tetragonal P42/nmc Hf0.5Zr0.5O2 with Al substituting 6.25% of the cation sites and F substituting 3.12% of the anion sites, relaxed lattice parameters and positions (zero stress), one Hf15Zr15Al2O62F2 SQS, no configurational averaging
functional: HSE06 on r²SCAN+rVV10 geometries
remark: not checked against measurements
highest occupied level relative to that of the polar Pca2_1 phase, aligned at the anions: -0.06 eV
conduction band edge relative to that of the polar Pca21 phase, with levels aligned at the anions: 0.03 eV

gaseous Ga(OH)(Me-amd)2⁻, doublet, rearranged, anion of: bis(N,N'-dimethylacetamidinato)(hydroxo)gallium
functional: ωB97X-D3(BJ)
remark: the ion is at best metastable
d(Ga–O): 1.870 Å
minimum interatomic separation between Ga and N: 1.946 Å